DFT results

According to scalar-relativistic r2SCAN, the Mg–I pair (neutral atoms, isolated) (lowest electronic state found, classical scattering, repulsive part of the potential, Mg projectile on a stationary I target, lab-frame energy) (remark: not checked against measurements) has a −(1/N)(dE/dx)_n at E = 119 eV of 128 eV Å², a −(1/N)(dE/dx)_n at E = 357 eV of 225 eV Å², a −(1/N)(dE/dx)_n at E = 1192 eV of 378 eV Å² and a −(1/N)(dE/dx)_n at E = 3575 eV of 531 eV Å².
According to scalar-relativistic r2SCAN, the P–Co pair (neutral atoms, isolated) (lowest electronic state found, classical scattering, repulsive part of the potential, P projectile on a stationary Co target, lab-frame energy) (remark: not checked against measurements) has a −(1/N)(dE/dx)_n at E = 153 eV of 194 eV Å², a −(1/N)(dE/dx)_n at E = 458 eV of 361 eV Å², a −(1/N)(dE/dx)_n at E = 1526 eV of 608 eV Å² and a −(1/N)(dE/dx)_n at E = 4577 eV of 848 eV Å².
According to scalar-relativistic r2SCAN, an isolated pair of neutral As and W atoms (lowest electronic state found, classical scattering by the repulsive part of the potential, As striking W at rest, by laboratory energy) (remark: not checked against measurements) has a −(1/N)(dE/dx)_n at E = 141 eV of 273 eV Å², a −(1/N)(dE/dx)_n at E = 422 eV of 522 eV Å², a −(1/N)(dE/dx)_n at E = 1408 eV of 981 eV Å² and a −(1/N)(dE/dx)_n at E = 4223 eV of 1660 eV Å².
According to scalar-relativistic r2SCAN, the Li–Sb pair (neutral atoms, isolated) (lowest electronic state found, classical scattering, repulsive part of the potential, Li projectile on a stationary Sb target, lab-frame energy) (remark: not checked against measurements) has a −(1/N)(dE/dx)_n at E = 106 eV of 24.0 eV Å², a −(1/N)(dE/dx)_n at E = 317 eV of 38.2 eV Å², a −(1/N)(dE/dx)_n at E = 1057 eV of 52.9 eV Å² and a −(1/N)(dE/dx)_n at E = 3171 eV of 63.5 eV Å².
At the scalar-relativistic r2SCAN level, the S–Ta pair (neutral atoms, isolated) (lowest electronic state found, classical scattering, repulsive part of the potential, S projectile on a stationary Ta target, lab-frame energy) (remark: not checked against measurements) shows a −(1/N)(dE/dx)_n at E = 118 eV of 121 eV Å², a −(1/N)(dE/dx)_n at E = 353 eV of 226 eV Å², a −(1/N)(dE/dx)_n at E = 1177 eV of 396 eV Å² and a −(1/N)(dE/dx)_n at E = 3532 eV of 612 eV Å².
According to scalar-relativistic r2SCAN, the He–B pair (neutral atoms, isolated) (lowest electronic state found, classical scattering, repulsive part of the potential, B projectile on a stationary He target, lab-frame energy) (remark: not checked against measurements) has a −(1/N)(dE/dx)_n at E = 370 eV of 82.8 eV Å², a −(1/N)(dE/dx)_n at E = 1110 eV of 96.9 eV Å² and a −(1/N)(dE/dx)_n at E = 3701 eV of 80.0 eV Å².
At the scalar-relativistic r2SCAN level, the In–Cs pair (neutral atoms, isolated) (lowest electronic state found, classical scattering, repulsive part of the potential, Cs projectile on a stationary In target, lab-frame energy) (remark: not checked against measurements) shows a −(1/N)(dE/dx)_n at E = 216 eV of 636 eV Å², a −(1/N)(dE/dx)_n at E = 647 eV of 1200 eV Å², a −(1/N)(dE/dx)_n at E = 2158 eV of 2260 eV Å² and a −(1/N)(dE/dx)_n at E = 6473 eV of 3630 eV Å².
At the scalar-relativistic r2SCAN level, the S–As pair (neutral atoms, isolated) (lowest electronic state found, classical scattering, repulsive part of the potential, S projectile on a stationary As target, lab-frame energy) (remark: not checked against measurements) shows a −(1/N)(dE/dx)_n at E = 143 eV of 212 eV Å², a −(1/N)(dE/dx)_n at E = 428 eV of 367 eV Å², a −(1/N)(dE/dx)_n at E = 1428 eV of 617 eV Å² and a −(1/N)(dE/dx)_n at E = 4284 eV of 876 eV Å².
At the scalar-relativistic r2SCAN level, the Sr–Cs pair (neutral atoms, isolated) (lowest electronic state found, classical scattering, repulsive part of the potential, Cs projectile on a stationary Sr target, lab-frame energy) (remark: not checked against measurements) shows a −(1/N)(dE/dx)_n at E = 252 eV of 745 eV Å², a −(1/N)(dE/dx)_n at E = 755 eV of 1320 eV Å², a −(1/N)(dE/dx)_n at E = 2517 eV of 2300 eV Å² and a −(1/N)(dE/dx)_n at E = 7551 eV of 3650 eV Å².
At the scalar-relativistic r2SCAN level, the Rb–Bi pair (neutral atoms, isolated) (lowest electronic state found, classical scattering, repulsive part of the potential, Rb projectile on a stationary Bi target, lab-frame energy) (remark: not checked against measurements) shows a −(1/N)(dE/dx)_n at E = 141 eV of 342 eV Å², a −(1/N)(dE/dx)_n at E = 423 eV of 637 eV Å², a −(1/N)(dE/dx)_n at E = 1409 eV of 1190 eV Å² and a −(1/N)(dE/dx)_n at E = 4227 eV of 1940 eV Å².
According to scalar-relativistic r2SCAN, the Ne–Zn pair (neutral atoms, isolated) (lowest electronic state found, classical scattering, repulsive part of the potential, Zn projectile on a stationary Ne target, lab-frame energy) (remark: not checked against measurements) has a −(1/N)(dE/dx)_n at E = 424 eV of 408 eV Å², a −(1/N)(dE/dx)_n at E = 1272 eV of 706 eV Å², a −(1/N)(dE/dx)_n at E = 4240 eV of 1100 eV Å² and a −(1/N)(dE/dx)_n at E = 12720 eV of 1510 eV Å².
At the scalar-relativistic r2SCAN level, an isolated pair of neutral S and Hg atoms (lowest electronic state found, classical scattering by the repulsive part of the potential, Hg striking S at rest, by laboratory energy) (remark: not checked against measurements) shows a −(1/N)(dE/dx)_n at E = 726 eV of 725 eV Å², a −(1/N)(dE/dx)_n at E = 2177 eV of 1370 eV Å², a −(1/N)(dE/dx)_n at E = 7257 eV of 2490 eV Å² and a −(1/N)(dE/dx)_n at E = 21770 eV of 3790 eV Å².
At the scalar-relativistic r2SCAN level, the F–Ga pair (neutral atoms, isolated) (lowest electronic state found, classical scattering, repulsive part of the potential, Ga projectile on a stationary F target, lab-frame energy) (remark: not checked against measurements) shows a −(1/N)(dE/dx)_n at E = 467 eV of 392 eV Å², a −(1/N)(dE/dx)_n at E = 1401 eV of 688 eV Å², a −(1/N)(dE/dx)_n at E = 4670 eV of 1080 eV Å² and a −(1/N)(dE/dx)_n at E = 14010 eV of 1480 eV Å².
According to scalar-relativistic r2SCAN, an isolated pair of neutral F and Cr atoms (lowest electronic state found, classical scattering by the repulsive part of the potential, F striking Cr at rest, by laboratory energy) (remark: not checked against measurements) has a −(1/N)(dE/dx)_n at E = 137 eV of 117 eV Å², a −(1/N)(dE/dx)_n at E = 410 eV of 199 eV Å², a −(1/N)(dE/dx)_n at E = 1365 eV of 331 eV Å² and a −(1/N)(dE/dx)_n at E = 4096 eV of 427 eV Å².
At the scalar-relativistic r2SCAN level, the Ne–I pair (neutral atoms, isolated) (lowest electronic state found, classical scattering, repulsive part of the potential, Ne projectile on a stationary I target, lab-frame energy) (remark: not checked against measurements) shows a −(1/N)(dE/dx)_n at E = 116 eV of 95.9 eV Å², a −(1/N)(dE/dx)_n at E = 348 eV of 175 eV Å², a −(1/N)(dE/dx)_n at E = 1159 eV of 287 eV Å² and a −(1/N)(dE/dx)_n at E = 3477 eV of 402 eV Å².
At the scalar-relativistic r2SCAN level, the As–Ru pair (neutral atoms, isolated) (lowest electronic state found, classical scattering, repulsive part of the potential, As projectile on a stationary Ru target, lab-frame energy) (remark: not checked against measurements) shows a −(1/N)(dE/dx)_n at E = 174 eV of 373 eV Å², a −(1/N)(dE/dx)_n at E = 522 eV of 721 eV Å², a −(1/N)(dE/dx)_n at E = 1741 eV of 1300 eV Å² and a −(1/N)(dE/dx)_n at E = 5224 eV of 2080 eV Å².
According to scalar-relativistic r2SCAN, an isolated pair of neutral Cl and Mo atoms (lowest electronic state found, classical scattering by the repulsive part of the potential, Cl striking Mo at rest, by laboratory energy) (remark: not checked against measurements) has a −(1/N)(dE/dx)_n at E = 137 eV of 212 eV Å², a −(1/N)(dE/dx)_n at E = 411 eV of 389 eV Å², a −(1/N)(dE/dx)_n at E = 1369 eV of 659 eV Å² and a −(1/N)(dE/dx)_n at E = 4108 eV of 950 eV Å².
According to scalar-relativistic r2SCAN, the Te–I pair (neutral atoms, isolated) (lowest electronic state found, classical scattering, repulsive part of the potential, I projectile on a stationary Te target, lab-frame energy) (remark: not checked against measurements) has a −(1/N)(dE/dx)_n at E = 199 eV of 612 eV Å², a −(1/N)(dE/dx)_n at E = 598 eV of 1160 eV Å², a −(1/N)(dE/dx)_n at E = 1995 eV of 2160 eV Å² and a −(1/N)(dE/dx)_n at E = 5984 eV of 3430 eV Å².
According to scalar-relativistic r2SCAN, the Al–Sr pair (neutral atoms, isolated) (lowest electronic state found, classical scattering, repulsive part of the potential, Sr projectile on a stationary Al target, lab-frame energy) (remark: not checked against measurements) has a −(1/N)(dE/dx)_n at E = 425 eV of 604 eV Å², a −(1/N)(dE/dx)_n at E = 1274 eV of 987 eV Å², a −(1/N)(dE/dx)_n at E = 4247 eV of 1570 eV Å² and a −(1/N)(dE/dx)_n at E = 12742 eV of 2170 eV Å².
At the scalar-relativistic r2SCAN level, the He–I pair (neutral atoms, isolated) (lowest electronic state found, classical scattering, repulsive part of the potential, I projectile on a stationary He target, lab-frame energy) (remark: not checked against measurements) shows a −(1/N)(dE/dx)_n at E = 3271 eV of 370 eV Å², a −(1/N)(dE/dx)_n at E = 9812 eV of 557 eV Å², a −(1/N)(dE/dx)_n at E = 32705 eV of 733 eV Å² and a −(1/N)(dE/dx)_n at E = 98116 eV of 818 eV Å².
According to scalar-relativistic r2SCAN, an isolated pair of neutral Ge and Pd atoms (lowest electronic state found, classical scattering by the repulsive part of the potential, Ge striking Pd at rest, by laboratory energy) (remark: not checked against measurements) has a −(1/N)(dE/dx)_n at E = 168 eV of 352 eV Å², a −(1/N)(dE/dx)_n at E = 505 eV of 687 eV Å², a −(1/N)(dE/dx)_n at E = 1682 eV of 1240 eV Å² and a −(1/N)(dE/dx)_n at E = 5047 eV of 1990 eV Å².
At the scalar-relativistic r2SCAN level, the Li–Ti pair (neutral atoms, isolated) (lowest electronic state found, classical scattering, repulsive part of the potential, Li projectile on a stationary Ti target, lab-frame energy) (remark: not checked against measurements) shows a −(1/N)(dE/dx)_n at E = 114 eV of 40.7 eV Å², a −(1/N)(dE/dx)_n at E = 343 eV of 57.1 eV Å², a −(1/N)(dE/dx)_n at E = 1145 eV of 74.4 eV Å² and a −(1/N)(dE/dx)_n at E = 3435 eV of 78.3 eV Å².
At the scalar-relativistic r2SCAN level, an isolated pair of neutral Cl and Sr atoms (lowest electronic state found, classical scattering by the repulsive part of the potential, Cl striking Sr at rest, by laboratory energy) (remark: not checked against measurements) shows a −(1/N)(dE/dx)_n at E = 140 eV of 245 eV Å², a −(1/N)(dE/dx)_n at E = 421 eV of 427 eV Å², a −(1/N)(dE/dx)_n at E = 1405 eV of 677 eV Å² and a −(1/N)(dE/dx)_n at E = 4214 eV of 969 eV Å².
At the scalar-relativistic r2SCAN level, an isolated pair of neutral Sb and Te atoms (lowest electronic state found, classical scattering by the repulsive part of the potential, Te striking Sb at rest, by laboratory energy) (remark: not checked against measurements) shows a −(1/N)(dE/dx)_n at E = 205 eV of 595 eV Å², a −(1/N)(dE/dx)_n at E = 614 eV of 1150 eV Å², a −(1/N)(dE/dx)_n at E = 2048 eV of 2170 eV Å² and a −(1/N)(dE/dx)_n at E = 6144 eV of 3480 eV Å².